Computed values

N on O's site in a stack of monoclinic HfO2(010) between TiN(001) electrodes, 2.1 Å from the electrode's outer plane at interface 1, at a site bonded to 3 Hf + 1 Ti, 9.4×10¹³ per cm²; DFT (PBEsol) (remark: one site in one model; includes another atom's leaving its site; includes a wider rearrangement of the stack; not checked against measurements); defect formation energy, EF set by the metal electrode, μ from the total energies of the N2 and O2 molecules 1.70 eV